Computed values

| Crystal | Symmetry | Case | Theory | Remark | Result |
|---|---|---|---|---|---|
| FeLiNbSn | F-43m, no. 216 | neutral Nb on the Fe site, 32-atom supercell | DFT (r2SCAN) | doubtful: the moment doesn't fit the electron count, so bands are partly filled on this k-mesh | net spin magnetisation per cell 2.407 Bohr magnetons; largest atomic spin magnetic moment 1.418 Bohr magnetons |
| MgTe | F-43m | Si substituting for Te, 1 in 16 | DFT (r2SCAN) | - | net spin magnetisation per cell 2 Bohr magnetons |